compound & case & functional & remark & reaction barrier referenced to the separately adsorbed reactants [eV] \\
\hline
the reaction Rh(CH2CHCHCH2)(Cp)* + H* → Rh(CH2CHCHCH2)* + CpH* on Rh(111) precovered with 12.7 H per nm² & 1.57 nm² cell & RPBE//rev-vdW-DF2 & an adsorbate's ring lies on the surface, and has nearly left its metal; an adsorbed state may be short-lived; the barrier may be too low, as DFT didn't follow the whole path & 0.69 \\